First-principles data

formula & symmetry & case & theory & remark & result \\
\hline
ordered Ge$_{1.5}$Si$_{1.5}$N$_{4}$ & R3 & Ga incorporated on the Si sublattice, 1 in every 6 substituted & DFT (LDA) & - & net spin magnetisation per cell 0.999 Bohr magnetons; maximum spin magnetic moment on a single atom 0.051 Bohr magnetons \\
WP2 & Cmc21 & (010) surface, 11.2 Å film & DFT-PBE & - & mean distance to the closest neighbouring atom 2.293 Å; slab thickness between the outermost nuclei 10.22 Å; shortest interatomic distance d$_{min}$ 2.159 Å \\
ordered ZnS$_{0.5}$Se$_{0.5}$ & P3m1 & - & DFT (LDA) & doubtful: it includes the strain energy of another functional's geometry & formation energy -0.76 eV per atom \\
HfTiN2Cl2 & P21/m & sheet, 2 layers & PBE+D3(BJ) & - & VBM depth below vacuum 6.33 eV \\
NbTiO$_{4}$(010) slab & Cmmm & 10.2 Å thick film & DFT-r2SCAN & - & electron work function 4.10 eV \\
RbLiS(100) slab & P4/nmm & 6.5 Å thick film & DFT-PBE & - & VBM depth below vacuum 3.62 eV \\
ordered Sn$_{0.25}$Ge$_{0.75}$(10$\bar{1}$0) slab & P$\bar{3}$m1 & H-passivated thin film, t = 3.6 Å & DFT-PBEsol & - & electron affinity χ 3.62 eV \\
ordered Al$_{0.5}$Ga$_{0.5}$P(001) slab & Pmmn & 14.4 Å thick film & RPBE & doubtful: it includes the strain energy of another functional's geometry & surface energy γ 0.34 J/m² \\
Ga$_{3}$PAsSb & Cm & - & PET-OMAD-S (machine-learned potential) & - & bulk modulus B$_{0}$ 61 GPa \\
ordered W$_{0.5}$Mo$_{0.5}$O$_{3}$ & Pmc2$_{1}$ & atomically thin sheet, 2 ML & DFT (LDA) & doubtful: it includes the strain energy of another functional's geometry & cleavage energy E$_{cl}$ 0.31 J/m² \\
AgO (silver(II) oxide) & P2$_{1}$/c & (001) facet, 10.7 Å thick film & DFT-r2SCAN & doubtful: the gap is so narrow that the bands may be crossed or inverted & theoretical minimum direct energy gap 0.224 eV \\
Zn$_{3}$S$_{2}$Se & R3 & - & DFT-PBEsol & - & average volume per atom 20.2 Å3/atom \\
ordered Zn$_{0.5}$Cd$_{0.5}$Te & I$\bar{4}$2d & neutral interstitial Te, 32-atom supercell, referenced to the pure elements & DFT-PBEsol & - & defect formation enthalpy ΔH$_{f}$ 1.91 eV \\
YTaO$_{4}$ (yttrium tantalate) & P2$_{1}$ & (100) facet, 10.2 Å thick film & HSE06@PBE & - & VBM depth below vacuum 7.97 eV \\
TaP (tantalum phosphide) & P$\bar{6}$m2 & Zr incorporated on the Ta sublattice, (0001)-oriented, in-plane biaxial strain of -1.2%, 1 of 18 sites doped & DFT-PBE & - & N(E) within ~0.4 eV of E$_{F}$ 0.220 states/eV per atom \\
Cu$_{2}$Al$_{3}$ & P$\bar{3}$m1 & neutral interstitial H atom, in the aluminum-rich limit, using a cell of 30 atoms & DFT-r2SCAN & doubtful: it includes the strain energy of another functional's geometry & defect formation enthalpy ΔH$_{f}$ 0.90 eV \\
Ni$_{2}$In$_{3}$ & P$\bar{3}$m1 & - & DFT-PBEsol & - & N(E) within ~0.2 eV of E$_{F}$ 0.330 states/eV per atom \\
TaSn$_{3}$Se$_{8}$ & - & Sb incorporated on the Sn sublattice (site 1 of 2) in a sheet, 1 in every 6 substituted & DFT-r2SCAN & - & substitution energy E$_{sub}$ 0.15 eV \\
RbOs$_{2}$O$_{6}$ & I4$_{1}$/amd & Ru incorporated on the Os sublattice, 1 in every 8 substituted & DFT-PBEsol & doubtful & substitution energy E$_{sub}$ 0.05 eV \\
Nb$_{2}$CN & P3m1 & - & SCAN & - & N(E) within ~0.4 eV of E$_{F}$ 0.384 states/eV per atom \\
TiSnSiO$_{6}$ & P1 & - & DFT-PBE & doubtful: it includes the strain energy of another functional's geometry & formation energy -2.32 eV per atom \\
TaInSe$_{2}$ & P$\bar{6}$m2 & - & DFT-PBE & - & N(E) within ~0.4 eV of E$_{F}$ 0.441 states/eV per atom \\
HfSSe & P2$_{1}$/m & atomically thin sheet, 2 ML & HSE06@PBE & - & theoretical VBM–CBM gap 1.63 eV \\
PbSi$_{3}$CGe$_{3}$(010) slab & Cm & 11.5 Å thick film & DFT-PBEsol & - & mean distance to the closest neighbouring atom 2.171 Å; slab thickness between the outermost nuclei 9.913 Å; shortest interatomic distance d$_{min}$ 1.829 Å \\
Nb$_{2}$AlC MAX phase(10$\bar{1}$0) slab & - & 8.1 Å thick film & DFT-PBE & - & mean distance to the closest neighbouring atom 2.297 Å; slab thickness between the outermost nuclei 6.945 Å; shortest interatomic distance d$_{min}$ 2.137 Å \\
ordered InP$_{0.4}$As$_{0.6}$(11$\bar{2}$0) slab & R3m & 6.5 Å thick film & DFT-r2SCAN & - & VBM depth below vacuum 5.25 eV \\
MgRh & - & (110)-oriented slab, thickness of about 11 Å, with substitution of the outermost Rh by Au & PBE+SOC & - & N(E) within ~0.2 eV of E$_{F}$ 0.421 states/eV per atom \\
Ti$_{2}$CO & R$\bar{3}$m & - & MACE-MPA-0 (machine-learned potential) & - & bulk modulus B$_{0}$ 213 GPa \\
ZrIr$_{3}$ & - & (111)-oriented slab, thickness of about 9 Å, with substitution of the outermost Ir by Al & DFT-PBE & - & N(E) within ~0.2 eV of E$_{F}$ 0.534 states/eV per atom \\
AlBNAs & R3m & (11-20) surface, 6.5 Å film & DFT-PBEsol & - & theoretical VBM–CBM gap 1.10 eV \\
NiPt & R-3m & (11-20) surface, 9.3 Å film & DFT (LDA) & - & mean distance to the closest neighbouring atom 2.506 Å; slab thickness between the outermost nuclei 7.863 Å; shortest interatomic distance d$_{min}$ 2.428 Å \\
HfWO4 & Cmmm & (100) surface, 13.5 Å film & DFT-PBEsol & - & electron work function 4.75 eV \\